| compound | case | theory | remark | transition-state interatomic distance of the H–Si bond made in the reaction [Å] | transition-state interatomic distance of the B–Si bond made in the reaction [Å] | TS bond length of the B–H bond that is cleaved [Å] | lower-bound estimate of the transition structure's imaginary frequency [cm⁻¹] |
|---|---|---|---|---|---|---|---|
| clean Si(001)-(2×1) apart from the reaction site | reaction BH2* → BH* + H* (decomposition of an adsorbed fragment; the group's H moves to a surface Si atom that is three or more bonds from its site, and its B atom bonds to a surface Si atom that is two bonds from its site) at neighbouring atoms of two dimers in one row (Si-BH2 and Si-H), 2.36 nm² simulation cell | r²SCAN+rVV10 | the reference surface isn't in its lowest form; the surface rearranged as it relaxed | 1.90 | 2.08 | 2.03 | 1103 |